Computed values

When a 5-layer stack of BN in Ab Ba Ac Ba Ab stacking (sites lettered from the bottom, anions in capitals) is calculated with optB86b-vdW (remark: not checked against measurements), the interlayer spacing between layers 1 and 2 from the bottom (nearest atomic planes) is 3.271 Å, the interlayer spacing between layers 2 and 3 from the bottom (nearest atomic planes) is 3.246 Å, the interlayer spacing between layers 3 and 4 from the bottom (nearest atomic planes) is 3.246 Å and the interlayer spacing between layers 4 and 5 from the bottom (nearest atomic planes) is 3.271 Å.
We ran rev-vdW-DF2 on a stack of MoS2, WS2 and WS2 (bottom to top) in AbA BcB CbC stacking (sites lettered from the bottom, anions in capitals, strained to a common lattice) (remark: not checked against measurements) and found that its interlayer spacing between layers 1 and 2 from the bottom (nearest atomic planes) is 3.036 Å and its interlayer spacing between layers 2 and 3 from the bottom (nearest atomic planes) is 3.058 Å.
We ran r²SCAN+rVV10 on a stack of α-In2Se3-type Ga2Se3 (fourfold side down), α-In2Se3-type Ga2Se3 (fourfold side down) and α-In2Se3-type Ga2Se3 (fourfold side up) (bottom to top) in AbBcA BaAcB AcBbA stacking (stacking written from the bottom layer up, anion sites capitalized) (remark: not checked against measurements) and found that its interlayer spacing between layers 1 and 2 from the bottom (nearest atomic planes) is 3.255 Å and its interlayer spacing between layers 2 and 3 from the bottom (nearest atomic planes) is 3.174 Å.
We ran rev-vdW-DF2 on a 5-layer stack of WSe2 in AbA CaC AbA CaC AcA stacking (stacking written from the bottom layer up, anion sites capitalized) (remark: not checked against measurements) and found that its interlayer spacing between layers 1 and 2 from the bottom (nearest atomic planes) is 3.187 Å, its interlayer spacing between layers 2 and 3 from the bottom (nearest atomic planes) is 3.186 Å, its interlayer spacing between layers 3 and 4 from the bottom (nearest atomic planes) is 3.186 Å and its interlayer spacing between layers 4 and 5 from the bottom (nearest atomic planes) is 3.178 Å.
We ran r²SCAN+rVV10 on a 4-layer stack of H-MoTe2 in AbA BcB CaC BcB stacking (stacking written from the bottom layer up, anion sites capitalized) and found that its interlayer spacing between layers 1 and 2 from the bottom (nearest atomic planes) is 3.567 Å, its interlayer spacing between layers 2 and 3 from the bottom (nearest atomic planes) is 3.563 Å and its interlayer spacing between layers 3 and 4 from the bottom (nearest atomic planes) is 3.568 Å.
We ran r²SCAN+rVV10 on the AbA CaC AcA CbC BcB polytype of 5-layer MoS$_{2}$ (stacking written from the bottom layer up, anion sites capitalized) and found that its interlayer spacing between layers 1 and 2 from the bottom (nearest atomic planes) is 3.099 Å, its interlayer spacing between layers 2 and 3 from the bottom (nearest atomic planes) is 3.111 Å, its interlayer spacing between layers 3 and 4 from the bottom (nearest atomic planes) is 3.090 Å and its interlayer spacing between layers 4 and 5 from the bottom (nearest atomic planes) is 3.118 Å.
When a 4-layer WS$_{2}$ slab with the stacking sequence AbA/BaB/AcA/CaC (stacking written from the bottom layer up, anion sites capitalized) is calculated with rev-vdW-DF2 (remark: not checked against measurements), the interlayer spacing between layers 1 and 2 from the bottom (nearest atomic planes) is 3.056 Å, the interlayer spacing between layers 2 and 3 from the bottom (nearest atomic planes) is 3.050 Å and the interlayer spacing between layers 3 and 4 from the bottom (nearest atomic planes) is 3.056 Å.
When a MoSe$_{2}$/WSe$_{2}$/MoSe$_{2}$ van der Waals heterostructure with the bottom-to-top stacking sequence AbA/BcB/CbC (stacking listed bottom to top, anions in uppercase, layers strained to a common in-plane lattice constant) is calculated with LDA (remark: not checked against measurements), the interlayer spacing between layers 1 and 2 from the bottom (nearest atomic planes) is 3.069 Å and the interlayer spacing between layers 2 and 3 from the bottom (nearest atomic planes) is 3.057 Å.
We ran rev-vdW-DF2 on a 3-layer stack of InSe in AbbA CaaC AccA stacking (stacking written from the bottom layer up, anion sites capitalized) (remark: not checked against measurements) and found that its interlayer spacing between layers 1 and 2 from the bottom (nearest atomic planes) is 3.003 Å and its interlayer spacing between layers 2 and 3 from the bottom (nearest atomic planes) is 3.076 Å.
We ran optB86b-vdW on a 4-layer MoSe$_{2}$ slab with stacking order AbA-BcB-AbA-BaB (stacking written from the bottom layer up, anion sites capitalized) (remark: not checked against measurements) and found that its interlayer spacing between layers 1 and 2 from the bottom (nearest atomic planes) is 3.166 Å, its interlayer spacing between layers 2 and 3 from the bottom (nearest atomic planes) is 3.168 Å and its interlayer spacing between layers 3 and 4 from the bottom (nearest atomic planes) is 3.173 Å.
We ran r²SCAN+rVV10 on a 3-layer stack of MoSi2N4 in AbBcBbA BcCaCcB CbBaBbC stacking (stacking written from the bottom layer up, anion sites capitalized) and found that its interlayer spacing between layers 1 and 2 from the bottom (nearest atomic planes) is 2.994 Å and its interlayer spacing between layers 2 and 3 from the bottom (nearest atomic planes) is 2.897 Å.